Simulation summary

Fe9Ge in C2/m, #12, uniaxial strain ∥ [001]: +1.6%
functional: PBEsol
a-axis length: 11.93 Å
unit-cell edge length b: 3.966 Å
cell length c: 4.957 Å
ρ_calc: 8.472 g/cc
average nearest-neighbor distance ⟨d_NN⟩: 2.415 Å
minimum first-shell distance around Fe: 2.403 Å
observed: unstrained Fe0.9Ge0.1 (α solid solution, Im-3m): density 7.97 g/cm³ (heat treated at 1000 C)

Cs4AuH3 in Fmmm, #69, Fmmm ordering
functional: TPSSh
calculated electronic band gap: 2.6 eV

Ti4InAs3 in P63/mmc, #194
functional: PBEsol
elastic tensor component C33: 163.9 GPa
elastic tensor component C44: 94.60 GPa
Poisson's ratio (Voigt–Reuss–Hill average): 0.274
polycrystalline longitudinal elastic wave velocity v_l: 5.528 km s⁻¹
transverse wave speed c_T in a polycrystalline solid: 3.082 km s⁻¹
Debye temperature Θ_D from the average sound velocity: 391.1 K

Hf3NiRh2 in P4/mmm
functional: PBEsol
formation energy per atom: -0.7 eV per atom

In3Ga2As5 in I-4m2
functional: MACE-MPA-0 (machine-learned potential)
volume per atom: 27 Å^3/atom

BaVAsO6 in P-31m, #162
functional: r2SCAN
volume per atom: 14 Å^3/atom

Rb2NiBrCl2I in Amm2, #38
functional: r2SCAN
remark: doubtful
directional harmonic mean hole mass ⟨1/m_h*⟩⁻¹: 7.523 m_0

MnCoCl3I in P1, #1
functional: PBEsol
remark: not the ground state; doubtful
electron band mass: 4.42 m_0